formula, symmetry, system, theory, remark, result
ordered K0.5Na0.5F, R-3m, -, GGA-PBEsol, without LO-TO splitting, top optical phonon 282 cm-1
NaMoCs2F6, Fm-3m, "biaxial ε_∥ = +1.2%, (111) plane", PET-OMat-S (machine-learned potential), -, volume 19 Å³/atom